Calculated properties

MgZn2O3 (Immm) was studied in rigid-ion Morse (force field), where its energy relative to the Imm2 structure equals -102.8 meV/atom. Within r2SCAN+D4, monoclinic Al₂SSe₂ (C2/m) (remark: doubtful: it includes the strain energy of another functional's geometry) is found to have an energy relative to the Imm2 structure of 41.32 meV/atom.